First-principles data

ordered W0.5Mo0.5Si2 in #67, N_i^{0} defect, relative to the pure elements, supercell of 36 atoms by optB88-vdW (remark: doubtful: it includes the strain energy of another functional's geometry) -> formation energy E_f 2.80 eV
Si2 Ta1 Ti1 in #187 by r2SCAN -> lattice parameter a 2.928 Å, lattice constant c 8.267 Å
zinc-blende Si0.5Ge0.5 in #216 by LDA -> theoretical energy band gap 0.47 eV; vs observed: Si0.5Ge0.5 (alloy, amorphous): optical gap = 1.43 eV (film, hydrogenated a-Si,Ge:H, about 50 at.% Ge, magnetron sputtered, Tauc plot)
ordered PbMo0.5W0.5O4 in #82 by PBEsol -> electron band mass 1.09 m0
In1 Mn1 O3 in #194, V_O^{0} defect (3-fold site), relative to the pure elements, supercell of 30 atoms by PBEsol (remark: not the ground state) -> formation energy E_f 3.89 eV
FePtNi6 in Fm-3m, Co substituting for Fe, 1 in 4 by PBEsol -> energy of substitution 0.40 eV
gamma-gallium selenide in #160, ultrathin sheet, 3-layer stack by PBE+D3(BJ) -> mean nearest-neighbor separation 2.468 Å, thickness excluding van der Waals radii 20.72 Å, average interlayer spacing 7.946 Å
zinc-blende indium antimonide by PET-OMat-S (machine-learned potential) -> bulk modulus 37 GPa; vs observed: bulk modulus = 47.4 GPa (zincblende)
Al2 N1 P1 in #8, (10-10) biaxial strain ε_∥ = -2.25%, ordered-cell indexing by PBE -> lattice parameter a 6.138 Å, b 3.411 Å, lattice constant c 5.664 Å
RbF in Fm-3m, (001) surface, 8.2 Å film by LDA -> ionization potential 6.10 eV
Cd4 Mg1 Se6 Zn1 in #6 by HSE06@PBE -> theoretical maximum gap around the Fermi energy 1.843 eV, theoretical electronic gap between occupied and empty levels 1.843 eV
ordered Na0.5Li0.5NbO3 in #146, Li_i^{0} defect, 40 atoms/cell by r2SCAN -> greatest distance moved by any host atom 0.408 Å
C2 Si1 W1 in #160 by PBEsol -> lattice parameter a 3.089 Å, lattice constant c 16.75 Å
ordered W0.5Mo0.5SeTe in #187, V_Se^{0} defect, relative to the pure elements, supercell of 24 atoms by optB88-vdW (remark: doubtful: it includes the strain energy of another functional's geometry) -> formation energy E_f 3.67 eV
Li2 Si3 Zn1 in #156 by PBE -> formation energy per atom -0.12 eV per atom
Cu1 Pt1 in #123, V_Pt^{0} defect (next to 4 Cu and 8 Pt), 24 atoms/cell by PBE -> electronic density of states near the Fermi level (within about 0.4 eV) 0.734 states/eV per atom
MgAgSb in I-4m2, neutral Mg vacancy, under +1.2% of biaxial strain in the (001) plane, 24-atom cell by TPSS -> electronic density of states near the Fermi level (within about 0.4 eV) 0.218 states/eV per atom
CuPt-ordered Ga0.5Al0.5As(11-20) surface in #160, 6.0 Å thick layer by revPBE+D3(BJ) -> ionization potential 5.11 eV
ordered GeS0.5Se0.5 in #11, ultrathin sheet, number of layers: 1 by rev-vdW-DF2 -> cleaving energy 0.50 J/m^2
Be1 Cd1 O2 in #31 by PBEsol -> atomic volume 10.4 Å3/atom
ordered In0.75Ga0.25Sb in #215, Hf_Ga defect, 1/4 substitution by PW91 -> theoretical electronic gap between occupied and empty levels 0.000 eV
SnSiO4 in C2221, (110) surface, 15.3 Å film by HSE06@PBE -> theoretical minimum vertical band gap 4.575 eV
ordered Hg0.5Zn0.5S in #186, Se_S defect (next to 1 Hg and 3 Zn), 1/16 substitution by r2SCAN -> energy of substitution 0.11 eV
hafnium, slab cut parallel to the (10-10) plane, roughly 11 Å in thickness, outermost Hf sites occupied by Ta by PBE -> work function φ 4.92 eV